Simulation summary

When ThSbSe in P4/nmm is calculated with r²SCAN+rVV10, the ΔE$_f$ is -1.47 eV/atom.
We ran r2SCAN meta-GGA on Ca$_5$MnO$_6$ in C2/m and found that its ΔE$_f$ is -2.98 eV/atom.
We ran HSE06 hybrid DFT on SrAl2As2O7 in R32 and found that its ΔE$_f$ is -2.41 eV/atom.
When Hf$_9$Re$_4$As in P6$_3$/mmc is calculated with r2SCAN meta-GGA, the ΔE$_f$ is -0.46 eV/atom.
When CuSiAsTe in R3m is calculated with HSE06+D3, the ΔE$_f$ is 0.00 eV/atom.
We ran r2SCAN meta-GGA on TaSiAs in P4/nmm and found that its ΔE$_f$ is -0.54 eV/atom.
We ran r2SCAN meta-GGA on SmPdCd in P-62m and found that its ΔE$_f$ is -0.73 eV/atom.
We ran DFT (PBEsol) on La$_4$In$_2$O in I4/mmm and found that its ΔE$_f$ is -1.08 eV/atom.
When SrPd$_4$Si$_2$ in P4$_2$/mnm is calculated with r2SCAN meta-GGA, the ΔE$_f$ is -0.71 eV/atom.
When Mg$_4$MnTiO$_8$ in P2/m is calculated with r²SCAN+U, the ΔE$_f$ is -2.56 eV/atom.
When CaRe2Si2 in Imma is calculated with r2SCAN meta-GGA, the ΔE$_f$ is -0.36 eV/atom.
We ran r2SCAN meta-GGA on PtSe$_2$ in P-3m1 and found that its ΔE$_f$ is -0.46 eV/atom.
When SrSmAlO$_4$ in I4mm is calculated with r2SCAN meta-GGA, the ΔE$_f$ is -3.44 eV/atom.
When Ac$_4$GeSe$_3$ in I4/mmm is calculated with r2SCAN meta-GGA, the ΔE$_f$ is -1.93 eV/atom.
When MgPd$_6$Tl in I4mm is calculated with r2SCAN meta-GGA, the ΔE$_f$ is -0.35 eV/atom.
We ran HSE06 hybrid DFT on Tm$_5$Pt$_2$Te$_2$ in Cmce and found that its ΔE$_f$ is -1.35 eV/atom.